Calculated properties

[harmonic transition-state theory on RPBE//rev-vdW-DF2] splitting of chemisorbed SiIOCH₃ into adsorbed SiOCH₃ and an iodine adatom on Si-terminated NbSi₂(101̄2): common logarithm of the rate constant of the back reaction in s⁻¹ per site, at 300 °C and unit coverages = 2.3
[PBE0-D3(BJ)//ωB97X-D3(BJ)] gas-phase dissociation MoCl4(PMe3)2 → MoCl4(PMe3) + PMe3 (remark: not checked against measurements): ΔE_diss(0 K) = 1.41 eV
[ωB97X-D3(BJ)] transition state for the abstraction channel leading to SiF₃ + CH₃F in the gas-phase reaction of SiF₄ with CH₃, along the doublet reaction coordinate: magnitude of the imaginary wavenumber = 974 cm⁻¹, silicon–carbon interatomic distance for the additional bond joining the reactants = 3.25 Å, Si-C Mayer bond order (extra bond between the reactants) = 0.31, overall charge on the first reactant's atoms by Hirshfeld (stockholder) partitioning = -0.22 e, sum of atomic spin populations over the first reactant = 0.66
[B3LYP-D4/C-PCM] first transition state for Si–Ge bond cleavage in Si(GeH₃)₂F-GeH₃ (SiGe cluster model) by HF in water, 3 further explicit waters, etchant at 1 mol/L, associative path; at this point: Si-F forms and 2 H transfers: length of the Si–Ge bond to the leaving group = 2.391 Å, magnitude of the imaginary wavenumber = 447 cm⁻¹, incipient Si–F bond length = 2.257 Å, attack angle relative to the bond to the leaving group = 81 deg
[r²SCAN] an O vacancy near the interface of amorphous Al2O3 on β-Ga2O3(-201), 1.1 Å into the β-Ga2O3 from interface 1, total charge +1, reaction: H in the O vacancy → the vacancy + H on a nearby anion (remark: one path at one site in one model; the products have a lower arrangement; not checked against measurements): reverse reaction barrier = 0.32 eV, energy of reaction (final minus initial state) = 1.21 eV
[HSE06+rVV10 on r2SCAN+rVV10 geometries] single Hf atom on freestanding monolayer 1H-MoS₂ with one Mo and its six coordinating S atoms removed (remark: not checked against measurements; may not be converged; the empty opening is metastable; leaving the opening costs more; this method shows no barrier at that structure): through-sheet diffusion barrier from where the atom lands = -0.17 eV
[RPBE//r2SCAN+rVV10] clean W(110) surface, inhibitor layer of p-toluidine (bound by toluidine → C7H8N* + ½ H2), 1.48 nm² supercell (remark: r2SCAN+rVV10 missed its lab check on layers' densities and losses): ΔE per molecule added, θ = 0 → 0.7 nm⁻² = -0.93 eV, ΔE per molecule added, θ = 0.7 → 1.3 nm⁻² = -0.68 eV, ΔE per molecule added, θ = 1.3 → 2 nm⁻² = 0.84 eV, ΔE per molecule added, θ = 2 → 2.7 nm⁻² = 2.69 eV
[rev-vdW-DF2 on r2SCAN+rVV10 geometries] HfSiO₄ glass, one H2O molecule, one amorphous cell, at the diffusion path's bottleneck, nearest atom 1.37 Å from its center in the gas-free matrix, minimum penetrant–matrix distance H–O 1.70 Å (remark: not checked against measurements; a learned potential made the glass; bonds of the glass change; for the intact gas, which may also react with the glass; the barrier is only a lower bound for its path): gas permeation barrier, taken as the maximum insertion energy along the easiest path through the glass with respect to the free gas = 0.58 eV, energy barrier for diffusion along the easiest path through the glass (highest point minus lowest-energy site) = 1.64 eV